{"formula": "Re(0001)/Ti-terminated Ti2SC(0001) stack", "xc": "r2SCAN+rVV10", "work of separation [J/m²]": 4.93, "work of adhesion (at most twice the metal's surface energy) [J/m²]": 4.93, "contact angle [degrees]": 57.5, "spacing [Å]": 2.32}
{"formula": "TaN(10-10) (P-6m2) on a ZrO2(110) (P21/c) substrate", "xc": "r2SCAN+rVV10", "remark": "this method failed a lab check: work of separation", "work of separation [J/m²]": 1.21}
{"formula": "ZrMo2O8(11-1) (C2/c) on a Nb2O5(111) (C2/c) substrate", "xc": "r2SCAN+rVV10", "work of separation [J/m²]": 1.04, "shortest distance across [Å]": 2.00, "interface dipole [eV]": 0.733}
{"formula": "YH2(110) (Fm-3m) on ZnS(110) (F-43m)", "xc": "r2SCAN+rVV10 with HSE06 band edges", "remark": "this method failed a lab check: a barrier's change between two metals on one substrate", "electron barrier [eV]": 1.01, "hole barrier [eV]": 2.39}
{"formula": "F-43m CuI(110) on P63mc CdS(11-20)", "xc": "r2SCAN+rVV10", "work of separation [J/m²]": 0.315, "shortest distance across [Å]": 2.17, "interface dipole [eV]": 0.179}
{"formula": "P63mc GaN(11-20) on Cmc21 Bi2GeO5(100)", "xc": "r2SCAN+rVV10", "work of separation [J/m²]": 2.57, "shortest distance across [Å]": 1.90, "interface dipole [eV]": -0.319}
{"formula": "Y2Pa3C7", "sg": "#139", "xc": "DFT-r2SCAN", "strain at the best match to diamond(001) that keeps its symmetry [%]": 0.9, "smallest cell that fits diamond(001) within 2% [Å²]": 13, "strain at the best simple match to diamond(001) that keeps its symmetry [%]": 0.9, "strain at the best simple match to diamond(001) [%]": 0.9}
{"formula": "FeTi2O5F", "sg": "#109", "xc": "r2SCAN+U", "volume [Å³ per atom]": 12}
{"formula": "Zr3Re3OsBe2", "sg": "P4322", "xc": "DFT-r2SCAN", "strain at the best match to diamond(001) that keeps its symmetry [%]": 1.8, "smallest cell that fits diamond(001) within 2% [Å²]": 25, "strain at the best simple match to diamond(001) that keeps its symmetry [%]": 1.8, "strain at the best simple match to diamond(001) [%]": 1.8}
{"formula": "GaAs0.0625Sb0.9375/In0.5625Al0.4375As heterojunction grown on In0.5Ga0.5As(110)", "xc": "HSE06 + spin-orbit coupling", "electron barrier from the first layer into the second [eV]": -0.177, "hole barrier from the first layer into the second [eV]": 1.09, "calculated first layer's gap [eV]": 0.395, "calculated second layer's gap [eV]": 1.31}
{"formula": "Hf9ZnSn2", "sg": "#123", "xc": "DFT-r2SCAN", "shear modulus [GPa]": 61, "Young's modulus [GPa]": 155}
{"formula": "PrPt2(100) (Fd-3m) on a SrHBr(001) (P4/nmm) substrate", "xc": "r2SCAN+rVV10", "remark": "this method failed a lab check: work of separation", "work of separation [J/m²]": 0.519}